Simulation summary

When an Au_Si-Sb_Si pair in diamond cubic silicon (total spin moment of 2 μB in the 0 charge state and 1 μB in the -1 charge state) is calculated with DD-r2SCAN (remark: the spin is unsure; from an extrapolated curve; such barriers missed their lab check, and real ones can be far lower), the classical electron-capture energy barrier from the crossing of the configuration-coordinate curves, initial charge 0 is 0.11 eV and the classical barrier for hole capture at charge state -1 (configuration-coordinate diagram) is 0.60 eV.
We ran DD-r2SCAN on Ru on Hf's site in monoclinic HfO2 [P21/c] (net spin 2 μB at charge 0 and 1 μB at charge -1) (remark: from an extrapolated curve; such barriers missed their lab check, and real ones can be far lower) and found that its classical electron-capture energy barrier from the crossing of the configuration-coordinate curves, initial charge 0 is 1.93 eV.
We ran r²SCAN on Tc on the Ga site in monoclinic indium gallium zinc oxide [P2/m, no. 10] (with its cations ordered, net spin 2 μB at charge +2 and 3 μB at charge +1) (remark: from an extrapolated curve; such barriers missed their lab check, and real ones can be far lower) and found that its classical electron-capture energy barrier from the crossing of the configuration-coordinate curves, initial charge +2 is 0.10 eV, its electron capture barrier from Marcus theory (initial charge state +2) is 0.09 eV, its classical barrier for hole capture at charge state +1 (configuration-coordinate diagram) is 0.01 eV and its Marcus barrier for valence-band hole capture by the +1 charge state is 0.01 eV.
When a N_i center in wurtzite zinc oxide (total spin moment of 0 μB in the +3 charge state and 1 μB in the +2 charge state) is calculated with HSE06 (remark: the same atoms are lower as another defect; one charge is never the lowest (negative U); the carrier changes its orbital on the way; from an extrapolated curve; such barriers missed their lab check, and real ones can be far lower), the classical electron-capture energy barrier from the crossing of the configuration-coordinate curves, initial charge +3 is 0.01 eV.